## Cu2CdSiS2Se2 (space group C2), +2.25% shear strain between [100] and [010]
GGA-PBEsol results
mean electron mass: 0.11 electron masses

## spinel CdAl2O4, at 4 GPa
GLLB-SC results
mean electron mass: 0.38 electron masses

## AgHS (space group Pmc21)
DFT-LDA results
mean electron mass: 0.38 electron masses

## Pb4CdS2Se3 (space group R-3m)
AM05+U results
mean electron mass: 0.13 electron masses

## SbInF6 (space group R-3)
GAM results
remark: doubtful: it relaxed to a cell whose proportions differ from the given one's by over 8%
mean electron mass: 0.64 electron masses

## MgAg2ZrSe4 (space group I-4), constrained to the MgAg2TiSe4 lattice
HSE12s results
mean electron mass: 0.68 electron masses

## TaNb3N4 (space group Cm)
GGA-PBEsol results
mean electron mass: 0.46 electron masses

## Rb4KH5 (space group R-3m)
GGA-PBEsol results
remark: doubtful
mean electron mass: 0.47 electron masses

## BaLaCuS2Se (space group Cmcm)
vdW-DF2 results
mean electron mass: 0.79 electron masses

## Hf3Si3N8 (space group C2)
WC results
mean electron mass: 0.66 electron masses

## La2Zr2O7 (space group Fd-3m), +1% biaxial strain in the (001) plane
HISS results
mean electron mass: 0.82 electron masses

## Ba4Cu4TeSSe4 (space group P-1)
r²SCAN results
mean electron mass: 0.30 electron masses